First-principles data

Ti2NbMoAl12 in P4/mmm was studied in PET-OMat-S (machine-learned potential) (remark: without LO-TO splitting), where its highest optical phonon frequency at Γ equals 360 cm-1.
Within PET-MAD-S 1.6 (machine-learned potential), Ta3VS10 in Pmm2 (remark: without LO-TO splitting) is found to have a highest optical phonon frequency at Γ of 454 cm-1.